DFT results

We ran r²SCAN ΔSCF on r²SCAN+rVV10 geometries on a surface Hf atom (bonded to 4 F and 4 O; 2.2 Å below the adsorbate-free surface's top heavy atom) beside reacted AlHMe2 (split into CH3Al (on F) and CH4 (with no bond to the surface)) on fluorinated monoclinic HfO2(-111), with 18.3 F per nm² (coverage 0.76 per nm²) (remark: its lab check passed, but had no case like this; the surface is metastable, as it has a lower form; other products may be lower; less sure, as electrons probably drifted into a level that the hole pulls down; less sure for a transition metal in a compound) and found that its ΔEB(Hf 4f7/2) relative to the substrate line is 1.07 eV and its core-hole screening contribution to the Hf 4f7/2 BE shift relative to the substrate signal is 0.26 eV.